Simulation summary

1. BST50 [No. 225]: HLE16 calculated band gap 1.78 eV; vs experiment: Ba0.5Sr0.5TiO3 (alloy, Pm-3m): optical gap 3.96 eV (film)
2. Zn₂TiGe [No. 123]: HSE06 wavenumber of the lowest-lying optical phonon at the Brillouin zone centre (negative if imaginary) 142.5 cm⁻¹
3. ZnMoNb₂ [No. 123], uniaxially strained by -1.5% along [110]: PBEsol (remark: doubtful) Fermi velocity averaged over the Fermi surface 4.170 10⁵ m/s
4. AlBAs₂ [No. 115], biaxially strained by -1.5% in the (001) plane: PBEsol volume per atom 17.5 Å^3/atom
5. BaIn2TeSe3 [C2], -3% biaxial strain in the (100) plane, other dimensions held: HSE06 calculated min. direct gap 2.560 eV
6. MgCsRbBrCl₃ [No. 107]: LAK volume per atom 31.1 Å^3/atom
7. cassiterite (tin dioxide), uniaxially strained by -2% along [001]: rigid-ion Morse (force field) wavenumber of the lowest-lying optical phonon at the Brillouin zone centre (negative if imaginary) 169.9 cm⁻¹
8. HfZr2Al [P4/mmm]: r2SCAN ΔEf -0.29 eV per atom
9. LiCsS [No. 129]: PBEsol directionally averaged long-wavelength refractive index 2.091, optical birefringence (extraordinary minus ordinary) -0.061
10. AlGa₂InP₄ [No. 115], biaxially strained by +1% in the (001) plane: TM volume per atom 21.6 Å^3/atom
11. AgAuMg₂ [No. 119]: PET-OMAD-S (machine-learned potential) G_Hill 34.06 GPa, polycrystalline Young's modulus (Hill) 89.28 GPa, ΔE (vs. Fm3̄m phase) 49.28 meV per atom, Poisson's ratio (Hill) 0.311
12. SnZn₂SiAs₄ [No. 121], at 1 GPa: MACE-MPA-0 (machine-learned potential) (remark: without LO-TO splitting) maximum zone-center phonon frequency (no LO-TO splitting) 375 cm⁻¹
13. Sn3C [R-3m]: HSEsol volume per atom 22.0 Å^3/atom
14. La3YO [Pm-3m], at 1 GPa: SCAN+rVV10 volume per atom 27.0 Å^3/atom
15. ZnHg₂Mg₃Te₆ [No. 156]: r2SCAN ΔEf -0.67 eV per atom
16. Zn₂PbSrO₂S₂ [No. 156]: r2SCAN+rVV10 (remark: without LO-TO splitting) maximum zone-center phonon frequency (no LO-TO splitting) 595 cm⁻¹